DFT results

## GaTe on BiI3
HSE06 with r2SCAN's spin-orbit shift results
calculated lower sheet's gap: 2.164 eV
calculated upper sheet's gap: 2.105 eV